First-principles data

Task: estimate the DFT (PBE) result for TiWHf₂O₈ in Cmmm (remark: doubtful).
Answer: density of states within about 0.4 eV of the Fermi level 0.547 states/eV per atom

Q: What does DFT (PBEsol) give for a neutral Si vacancy in La2Al3Si in P-6m2 (24-atom cell)?
A: The density of states within about 0.4 eV of the Fermi level is 0.611 states/eV per atom.

Q: What does rev-vdW-DF2 give for a P-on-S substitution (P(S)) in WNbS₂Se₂ in P6̄m2 (1 in 8)?
A: The density of states within about 0.4 eV of the Fermi level is 0.495 states/eV per atom.

Q: What does revPBE give for Fe2P-type Pd₂Ge?
A: The density of states within about 0.4 eV of the Fermi level is 0.228 states/eV per atom.

Q: What does DFT (PBEsol) give for a neutral O vacancy (site 2 of 3) in NbTi3O8 in Cmmm (24-atom cell) (remark: doubtful: the average over energy may be far from the value at the Fermi level itself, and can even change the other way)?
A: The density of states within about 0.4 eV of the Fermi level is 0.488 states/eV per atom.

Q: What does DFT (PBE) give for Si substituting for Al (site 7 of 8) in ScHf3Al12 in P4mm (1 in 24)?
A: The density of states within about 0.4 eV of the Fermi level is 0.310 states/eV per atom.

Task: estimate the rSCAN result for AlB2-type yttrium diboride.
Answer: density of states within about 0.4 eV of the Fermi level 0.293 states/eV per atom

Q: What does revPBE give for a neutral Ti antisite on the Hf site (Ti(Hf)) in HfW₂TiSi₄ in Pmm2 (32-atom cell)?
A: The density of states within about 0.4 eV of the Fermi level is 0.486 states/eV per atom.